Computed values

At the PBE level, a (110)-oriented surface of C-type lutetium pyrosilicate (film thickness 10.6 Å) shows a mean distance to the nearest neighbour of 1.737 Å, a distance between the film's outermost nuclei of 9.567 Å and a shortest distance between two atoms of 1.628 Å.
At the PBE level, a (100)-oriented surface of θ-CuAl2 (film thickness 6.1 Å) shows a mean distance to the nearest neighbour of 2.515 Å and a distance between the film's outermost nuclei of 4.786 Å.
According to rev-vdW-DF2, a 2D form of PdTa2Se6 (#12) (1L nanosheet) has a mean distance to the nearest neighbour of 2.540 Å, a height between the outermost atoms of 3.933 Å, a lattice constant a of 3.377 Å and a lattice constant b of 18.95 Å.
At the PBE+D3(BJ) level, a 2D form of antimony phosphide (#39) (2-layer-thick film) shows a mean distance to the nearest neighbour of 2.462 Å, a height between the outermost atoms of 7.751 Å and a mean spacing of the layers of 5.276 Å.
According to PBEsol, a (110)-oriented surface of ordered Na0.5Li0.5Cl (#123) (film thickness 5.4 Å) has a mean distance to the nearest neighbour of 2.540 Å, a distance between the film's outermost nuclei of 2.940 Å and a shortest distance between two atoms of 2.393 Å.
According to PBE, a (001)-oriented surface of HgSb4 (#14) (film thickness 14.3 Å) has a mean distance to the nearest neighbour of 2.851 Å, a distance between the film's outermost nuclei of 12.04 Å and a shortest distance between two atoms of 2.821 Å.
At the PBE+D3(BJ) level, a 2D form of antimony telluride (#166) (3-layer-thick film) shows a mean distance to the nearest neighbour of 3.030 Å, a height between the outermost atoms of 27.30 Å and a mean spacing of the layers of 9.973 Å.
At the PBE level, the (0001) surface of hexagonal WSi2 (P6222) (6.6 Å film) shows a mean distance to the nearest neighbour of 2.534 Å, a distance between the film's outermost nuclei of 4.574 Å and a shortest distance between two atoms of 2.451 Å.
At the PBE level, a (110)-oriented surface of fluorite-type cobalt disilicide (#225) (film thickness 5.7 Å) shows a mean distance to the nearest neighbour of 2.296 Å, a distance between the film's outermost nuclei of 3.801 Å and a shortest distance between two atoms of 2.282 Å.
According to r2SCAN, a 2D form of In4Al2Te3Se3 has a mean distance to the nearest neighbour of 2.612 Å, a height between the outermost atoms of 5.434 Å, a lattice constant a of 4.105 Å, a lattice constant b of 21.27 Å, a mean distance from In to its 4 nearest neighbours of 2.735 Å and a mean distance from Al to its 4 nearest neighbours of 2.632 Å.
According to r2SCAN, a (11-20)-oriented surface of ordered Sn0.2Ge0.8Se0.2Te0.8 (#160) (film thickness 8.4 Å) has a mean distance to the nearest neighbour of 2.732 Å, a distance between the film's outermost nuclei of 6.435 Å and a shortest distance between two atoms of 2.649 Å.
At the PBEsol level, the (101) surface of CuO (P42/mmc) (10.1 Å film) shows a mean distance to the nearest neighbour of 1.874 Å, a distance between the film's outermost nuclei of 8.585 Å and a shortest distance between two atoms of 1.822 Å.